formula & space group & case & theory & remark & computed E$_{g}$ [eV] & expt. \\
\hline
monoclinic Sr$_{2}$Mg$_{2}$SiGa & P2$_{1}$/m & - & HSE06 & - & 0.0 & - \\
cubic HfTa & Pm$\bar{3}$m & -0.75% (001) biaxial strain & HSE06 & - & 0.0 & - \\
orthorhombic Rb$_{2}$CdGe & Cmcm & lattice parameters set to Rb$_{2}$CdPb values & HSE06 & doubtful: the gap is so narrow that the bands may be crossed or inverted & 0.1 & - \\
orthorhombic CrIrTe & Cmcm & - & optB88-vdW & - & 0.0 & - \\
orthorhombic Mg$_{3}$YLu$_{2}$Ir$_{2}$Au & Amm2 & - & HSE06 & - & 0.0 & - \\
orthorhombic ZnGaNO & Pca2$_{1}$ & - & r²SCAN & - & 1.7 & - \\
hexagonal CaIn$_{2}$As$_{2}$ & P6$_{3}$/mmc & - & evGW0@r2SCAN & - & 0.6 & - \\
Cu3Ag3In2 & R-3m & -1.5% biaxial strain in the (10-10) plane & GGA-PBEsol & - & 0.0 & - \\
Ca4Bi2O & I4/mmm & +1.5% uniaxial strain along [100] & LAK & - & 1.0 & - \\
orthorhombic Cd$_{3}$HgTe$_{4}$ & Fmm2 & +0.75% [110] uniaxial strain & GW (G0W0 from r2SCAN) & - & 1.1 & Cd0.75Hg0.25Te (alloy, F-43m): optical gap 1.15 eV (film, electrodeposited as x = 0.72, annealed at 300 C with Hg loss, optical absorption) \\
monoclinic In$_{2}$Ga$_{3}$P$_{4}$Sb & Cm & - & r²SCAN & - & 1.0 & - \\
SrFeAlSe4 & P4/nbm & at 3 GPa & rSCAN & - & 0.5 & - \\
Zn2Sb2O7 & C2/m & +1.2% uniaxial strain along [001] & WC & - & 1.7 & - \\
monoclinic KO$_{3}$Br & P2$_{1}$/m & lattice parameters set to KO$_{3}$Cl values & r²SCAN & - & 4.6 & - \\
triclinic C$_{4}$H$_{20}$B$_{4}$Cl$_{2}$N$_{2}$O$_{6}$ & P$\bar{1}$ & 2 GPa & TASK & - & 4.9 & - \\
rhombohedral Co$_{2}$Sb$_{3}$ & R$\bar{3}$c & lattice parameters set to Mo$_{2}$Sb$_{3}$ values & GGA-PBEsol & - & 0.0 & - \\
tetragonal La$_{2}$Mn$_{3}$ZnSi$_{4}$ & P$\bar{4}$m2 & - & BEEF-vdW & - & 0.0 & - \\
orthorhombic MnZnF$_{4}$ & Pnc2 & - & SOGGA11 & not the ground state & 2.0 & - \\
monoclinic C$_{8}$H$_{7}$Cl$_{4}$N$_{2}$O$_{2}$ & P2$_{1}$/m & 3 GPa & LDA & - & 0.0 & - \\
Si2H2Cl4 & P21/c & - & B3PW91 & - & 6.2 & - \\
cubic RuAuP & F$\bar{4}$3m & - & HSE06 & - & 0.0 & - \\
tetragonal CrNi$_{4}$Au$_{3}$ & I4/mmm & lattice parameters set to CrPt$_{4}$Au$_{3}$ values & GGA-PBEsol & - & 0.0 & - \\
tetragonal In$_{2}$GaAlS$_{4}$ & I$\bar{4}$ & - & GGA-PBEsol & - & 1.2 & - \\
orthorhombic Ga$_{2}$Te$_{3}$ & Imm2 & - & HSE06 & - & 1.0 & Ga2Te3 (sphalerite type, F-43m): band gap 1.1 eV \\
hexagonal LaSH & P$\bar{6}$m2 & 9 GPa & GW (G0W0 from HSE06) & - & 3.3 & - \\
trigonal V$_{3}$NbAl$_{2}$N$_{2}$ & P3m1 & +1.5% (11$\bar{2}$0) biaxial strain & GGA-PBEsol & - & 0.0 & - \\
tetragonal NaBeSb & P4/nmm & - & LDA & - & 0.7 & - \\
trigonal Co$_{2}$Al$_{2}$Sn & P$\bar{3}$m1 & - & WC & - & 0.0 & - \\
trigonal Hg$_{4}$S$_{2}$SeTe & P3m1 & - & GGA-PBEsol & - & 0.0 & - \\
h-W$_{2}$N$_{3}$ & - & +1.2% [0001] uniaxial strain & rVV10 & - & 0.0 & - \\
monoclinic Hf$_{4}$Pt$_{3}$Pd & Pm & - & LDA & - & 0.0 & - \\
orthorhombic IrCr$_{2}$SbO$_{8}$ & Cmmm & - & MVS & doubtful & 0.0 & - \\